DFT results

## NaBaSb (Pnma)
HSE06 hybrid DFT results
calculated minimum direct band gap: 1.38 eV

## Hf solute in Rh at T = 740 °C
PBEsol barriers and modes in the five-frequency model results
solute diffusion coefficient as log₁₀ D (D in cm²/s): -20.74

## PbLu3V4O16 (I-42d)
r2SCAN meta-GGA results
average volume per atom: 13.1 Å^3/atom

## K2CuRhCl6 (R-3)
rev-vdW-DF2 results
magnetic moment: 0.00 μB per atom

## Ag2SiSe3 (P1)
r2SCAN+rVV10 results
ΔEf: -0.31 eV/atom

## HgCdO2 (C2/m), (100) surface
r2SCAN+rVV10 results
surface energy: 0.74 J/m2

## B2 PdBe (Pm-3m), (110) surface
r2SCAN meta-GGA results
surface energy: 1.79 J/m2

## La5Tl3 (P63/mcm), (10-10) surface
GGA-PBE results
surface energy: 0.74 J/m2

## SrRuIr2B2 (Cmmm), (010) surface
r2SCAN meta-GGA results
electron work function: 2.59 eV

## CaMo2N3 (R3m), (0001) surface
r2SCAN+rVV10 results
surface energy: 1.66 J/m2

## BaSiO3 (R-3m)
r2SCAN meta-GGA results
magnetic moment: 0.00 μB per atom

## Al2CO (R-3m)
HSE06 hybrid DFT results
ΔEf: -1.21 eV/atom